Calculated properties

Task: estimate the dielectric-dependent r²SCAN hybrid on r²SCAN geometries result for As replacing Al at the As-core 60-degree full dislocation in AlAs in F-43m, #216 (Burgers vector 1/2⟨110⟩, line along ⟨110⟩, glide plane (111), core structure: glide set, with a 5/7 ring and a single period, one defect per 16.1 Å of line) (remark: the same calculation in r2SCAN missed its lab check in Si; includes the potential of a charged line, which depends on the cell).
Answer: binding energy to the dislocation (positive if they attract, Fermi level at mid-gap, charge +2 at the core and +1 in the bulk) 0.73 eV

Q: What does DFT (r2SCAN) give for interstitial Ni at the full screw dislocation core in Si in Fd-3m, #227 (Burgers vector 1/2⟨110⟩, line along ⟨110⟩, core structure: glide set, reconstructed with a double period, one defect per 15.4 Å of line) (remark: this method missed its lab check)?
A: The binding energy to the dislocation (positive if they attract, Fermi level 0.21 eV above the valence band) is 0.72 eV and the binding energy to the dislocation (positive if they attract, Fermi level 0.57 eV above the valence band) is 0.72 eV.

Q: What does DFT (r2SCAN) give for substitutional V on the Si site at the C-core 90° Shockley partial in SiC in F-43m, #216 (Burgers vector 1/6⟨112⟩, line along ⟨110⟩, glide plane (111), core structure: glide set, with the double-period reconstruction, one defect per 12.3 Å of line) (remark: this method missed its lab check in Si)?
A: The binding energy to the dislocation (positive if they attract, Fermi level 0.52 eV above the valence band) is 0.54 eV and the binding energy to the dislocation (positive if they attract, Fermi level 1.72 eV above the valence band) is 1.00 eV.

Q: What does dielectric-dependent r²SCAN hybrid on r²SCAN geometries give for O dopant at an C lattice site, 1/2⟨110⟩{001} Lomer edge dislocation, in C in Fd-3m, #227 (Burgers vector 1/2⟨110⟩, line along ⟨110⟩, glide plane (001), core structure: 5/7 ring, one defect per 10.1 Å of line) (remark: the same calculation in r2SCAN missed its lab check in Si; the crystal between the cell's cores is strongly sheared)?
A: The binding energy to the dislocation (positive if they attract, charge 0) is 4.36 eV.

Q: What does HSE06 on r²SCAN geometries give for N_As at the perfect screw dislocation in GaAs in F-43m, #216 (Burgers vector 1/2⟨110⟩, line along ⟨110⟩, core structure: glide set, reconstructed with a double period, one defect per 16.0 Å of line) (remark: the same calculation in r2SCAN missed its lab check in Si)?
A: The binding energy to the dislocation (positive if they attract, charge 0) is 0.57 eV.

Q: What does DFT (r2SCAN) give for interstitial N at the threading screw (c-type) dislocation in AlN in P63mc (Burgers vector [0001], line along [0001], lowest core structure found, one defect per 10.0 Å of line) (remark: this method missed its lab check in Si)?
A: The binding energy to the dislocation (positive if they attract, Fermi level 1.18 eV above the valence band) is 5.09 eV and the binding energy to the dislocation (positive if they attract, Fermi level 3.33 eV above the valence band) is 5.01 eV.

Task: estimate the DFT (r2SCAN) result for interstitial Li at the full screw dislocation core in Ge in Fd-3m, #227 (Burgers vector 1/2⟨110⟩, line along ⟨110⟩, core structure: glide set, reconstructed with a double period, one defect per 16.1 Å of line) (remark: this method missed its lab check in Si; the clean core has a lower form, which was corrected for).
Answer: binding energy to the dislocation (positive if they attract, Fermi level 0.05 eV above the valence band) 0.43 eV and binding energy to the dislocation (positive if they attract, Fermi level 0.15 eV above the valence band) 0.43 eV

Task: estimate the HSE06 on r²SCAN geometries result for S-site N in the core of the 30° S-core Shockley partial in ZnS in F-43m, #216 (Burgers vector 1/6⟨112⟩, line along ⟨110⟩, glide plane (111), core structure: glide set, unreconstructed, one defect per 15.2 Å of line) (remark: the same calculation in r2SCAN missed its lab check in Si).
Answer: binding energy to the dislocation (positive if they attract, charge 0) 1.43 eV

Task: estimate the DFT (r2SCAN) result for Ca on Ga's site at the threading mixed (a+c) dislocation in GaN in P63mc (Burgers vector 1/3⟨11-23⟩, line along [0001], glide plane (1-100), lowest core structure found, one defect per 10.4 Å of line) (remark: this method missed its lab check in Si; may not be converged with the cell's size; the clean core glided as it trapped holes).
Answer: binding energy to the dislocation (positive if they attract, Fermi level 0.5 eV above the valence band) 2.91 eV and binding energy to the dislocation (positive if they attract, Fermi level 1.99 eV above the valence band) 2.50 eV